Calculated properties

alpha-aluminium oxide, Mn atom occupying an Al lattice site, charge -1, spin 5/2, about C3 symmetry, nucleus: Al with 6 O at 1.85 to 1.99 Å, 3.41 Å from the atom with the most spin, mean of 3 alike by HSE06 (remark: the isotropic part lacks core polarization) -> a_iso(²⁷Al) 1.57 MHz, ²⁷Al anisotropic hyperfine constant b (A∥ = a + 2b) 0.56 MHz
aluminium nitride (AlN), Li–Mg complex (Li(Al)–Mg(Al)), charge 0, spin 3/2, about Cs symmetry, nucleus: Al with 4 N at 1.86 to 1.89 Å, 1.86 Å from the atom with the most spin, mean of 2 alike by PBEsol on HSE06 geometries (remark: the isotropic part lacks core polarization) -> a_iso(²⁷Al) -7.82 MHz, ²⁷Al anisotropic hyperfine constant b (A∥ = a + 2b) 0.55 MHz